Computed values

We ran r2SCAN on B33 ZrNi [Cmcm] and found that its bulk modulus B0 is 147 GPa.